DFT results

## Bi2CoHfO6 in Pc
r2SCAN+U results
computed smallest direct band-gap energy Eg,dir: 3.11 eV

## Rb2PdS6 in C2/m
DFT-HSE06 results
computed smallest direct band-gap energy Eg,dir: 2.03 eV

## Bi2InGaO6 in Pm
DFT-HSE06 results
computed smallest direct band-gap energy Eg,dir: 4.00 eV

## TlAcSe2 in Amm2
HSEsol results
computed smallest direct band-gap energy Eg,dir: 1.27 eV
mass density: 8.70 g cm⁻³
E_hull (compound itself excluded from the hull): 59 meV atom⁻¹

## LaOF in P4/nmm
DFT-HSE06 results
computed smallest direct band-gap energy Eg,dir: 6.35 eV

## CsGeBr2Cl in P3m1
DFT-HSE06 results
computed smallest direct band-gap energy Eg,dir: 1.88 eV

## CsCo4GaSe6 in F222
DFT-r2SCAN results
computed smallest direct band-gap energy Eg,dir: 0.95 eV

## YScO3 in Pnma
r2SCANh results
computed smallest direct band-gap energy Eg,dir: 6.04 eV
mass density: 4.96 g cm⁻³
measured: density 4.931 g/cm³ (perovskite, from unit-cell volume)